pristine Mo(110), MoCl5 adsorbed on a full inhibitor layer of butylamine (bound by BuNH2 → C4H10N* + ½ H2; 5.9 per nm²), 10 Pa gas pressure, 1.54 nm² cell
functional: transition-state theory on optB88-vdW//r²SCAN+rVV10
remark: not checked against measurements; each molecule is taken to wait as the bound ion; it binds more strongly between the inhibitors; the adsorbed precursor is ionized, so this holds only at about one per cell; with estimated vibrations
base-10 logarithm of the equilibrium fractional coverage of the intact adsorbate at 400 °C, without reactions: -2.2

monoclinic ZrO2(-111), hydroxylated (4.5 bridging OH per nm²), tetrakis(dimethylamido)hafnium adsorbed on a full inhibitor layer of trimethoxy(propyl)silane (bound by Si(nPr)(OMe)3 + H* → SiC5H13O2* + CH4O; 2.3 per nm²), less one molecule per cell,, 10 Pa gas pressure, 1.33 nm² cell
functional: transition-state theory on r²SCAN+rVV10
remark: not checked against measurements; with estimated vibrations
base-10 logarithm of the equilibrium fractional coverage of the intact adsorbate at 250 °C, without reactions: -0.1

clean (100) surface of TiN, tricarbonyl(cycloheptatriene)molybdenum adsorbed on a full inhibitor layer of acetic acid (bound by AcOH → C2H3O2* + ½ H2; 5.6 per nm²), less one molecule per cell,, 10 Pa gas pressure, 1.78 nm² cell
functional: transition-state theory on r²SCAN+rVV10
remark: not checked against measurements; with estimated vibrations
base-10 logarithm of the equilibrium fractional coverage of the intact adsorbate at 250 °C, without reactions: -4.7

amorphous Si3N4 with 4.3 NH2 and 4.3 NH per nm², H2O adsorbed on a full inhibitor layer of hexafluoroacetylacetone (enol) (bound by Hhfac + NH2* → C5HO2F6* + NH3; 1.7 per nm²), 1.16 nm² cell, gas at 10 Pa
functional: transition-state theory on rev-vdW-DF2//r²SCAN+rVV10
remark: r2SCAN+rVV10 missed its lab check on layers' densities and losses; one patch of a glass that a learned potential made; the slab has a lower form
base-10 logarithm of the equilibrium fractional coverage of the intact adsorbate at 250 °C, without reactions: -8.6

a-SiO2 slab with 4.1 surface OH per nm², tricarbonyl(trimethylenemethane)ruthenium adsorbed on a full inhibitor layer of trimethoxy(phenyl)silane (bound by SiPh(OMe)3 + H* → SiC8H11O2* + CH4O; 2.1 per nm²), less one molecule per cell,, 10 Pa gas pressure, 1.45 nm² cell
functional: transition-state theory on r²SCAN+rVV10
remark: not checked against measurements; one patch of a glass that a learned potential made; the reference layer relaxed to a lower form; the slab has a lower form; with estimated vibrations
base-10 logarithm of the equilibrium fractional coverage of the intact adsorbate at 250 °C, without reactions: -6.9

a-Ta2O5 slab with 4.7 surface OH per nm², H2 adsorbed on a full inhibitor layer of aniline (bound by aniline + OH* → C6H6N* + H2O; 3.9 per nm²), 10 Pa gas pressure, 1.27 nm² cell
functional: transition-state theory on HSE06-D3(BJ)//r²SCAN+rVV10
remark: r2SCAN+rVV10 missed its lab check on layers' densities and losses; one patch of a glass that a learned potential made; the slab has a lower form
base-10 logarithm of the equilibrium fractional coverage of the intact adsorbate at 250 °C, without reactions: -9.0

pristine W(110), MoCl5 adsorbed on a full inhibitor layer of butyl(dimethylamino)dimethylsilane (bound by SiMe2(nBu)(NMe2) → SiC8H20N* + ½ H2; 2.0 per nm²), 10 Pa gas pressure, 1.48 nm² cell
functional: transition-state theory on r²SCAN+rVV10
remark: not checked against measurements; the inhibitors move aside, over an unknown barrier; with estimated vibrations
base-10 logarithm of the equilibrium fractional coverage of the intact adsorbate at 400 °C, without reactions: 0.0

bare Ru(0001), iodoethane adsorbed, 1.01 nm² cell, gas at 10 Pa
functional: transition-state theory on rev-vdW-DF2//r²SCAN+rVV10
remark: this method missed its lab check on desorption
base-10 logarithm of the equilibrium fractional coverage of the intact adsorbate at 250 °C, without reactions: -0.1

bare Cu(111), MoCl5 adsorbed on a full inhibitor layer of pyridine (bound by pyridine → C5H4N* + ½ H2; 4.7 per nm²), 1.48 nm² cell, gas at 10 Pa
functional: transition-state theory on r²SCAN+rVV10
remark: not checked against measurements; each molecule is taken to wait as the bound ion; the adsorbed precursor is ionized, so this holds only at about one per cell; with estimated vibrations
base-10 logarithm of the equilibrium fractional coverage of the intact adsorbate at 400 °C, without reactions: 0.0

amorphous Al2O3 with 7.2 OH per nm², methylsilane adsorbed, 1.11 nm² cell, gas at 10 Pa
functional: transition-state theory on HSE06-D3(BJ)//r²SCAN+rVV10
remark: not checked against measurements; includes a surface proton's move; one patch of a glass that a learned potential made; the slab has a lower form
base-10 logarithm of the equilibrium fractional coverage of the intact adsorbate at 250 °C, without reactions: -6.2

amorphous MoO3 with 4.1 × 10¹⁴ OH/cm² (model of Mo native oxide), HfCl4 adsorbed, 10 Pa gas pressure, 1.46 nm² cell
functional: transition-state theory on rev-vdW-DF2//r²SCAN+rVV10
remark: not checked against measurements; one patch of a glass that a learned potential made
base-10 logarithm of the equilibrium fractional coverage of the intact adsorbate at 250 °C, without reactions: -6.2

a-HfO2 slab with 6.7 surface OH per nm², (cyclopentadienyl)tris(dimethylamido)hafnium adsorbed on a full inhibitor layer of pivalic acid (bound by tBuCOOH + OH* → C5H9O2* + H2O; 3.3 per nm²), 10 Pa gas pressure, 1.19 nm² cell
functional: transition-state theory on r²SCAN+rVV10
remark: not checked against measurements; one patch of a glass that a learned potential made; with estimated vibrations
base-10 logarithm of the equilibrium fractional coverage of the intact adsorbate at 250 °C, without reactions: -9.7